formula; method; remark; binding energy of the free neutral atom to the sheet (positive if bound) [eV]
Al adatom defect in free-standing monolayer WSe2 (2H phase); r2SCAN+rVV10; not checked against measurements; 1.02